Computed values

compound, system, theory, remark, core-level N 1s binding-energy shift (relative to N bonded to 2 H and C in gaseous tBuNH2) [eV], initial-state part of the N 1s shift (relative to N bonded to 2 H and C in gaseous tBuNH2) [eV], final-state (screening) part of the N 1s shift (relative to N bonded to 2 H and C in gaseous tBuNH2) [eV]
amorphous SiO2 with 4.1 OH groups/nm², "N atom (in C4H12N, which has no bond to the surface; bonded to 3 H and C; donating 2 H bonds to O) of reacted tBuNH2 (turned into C4H12N (with H from the slab, with no bond to the surface)), coverage 0.69 × 10¹⁴ cm⁻²", r2SCAN ΔSCF on r2SCAN+rVV10 geometries, "not checked against measurements; one small patch, and a learned potential made the glass; the surface is metastable, as it has a lower form; other products may be lower", 2.73, 3.56, -0.83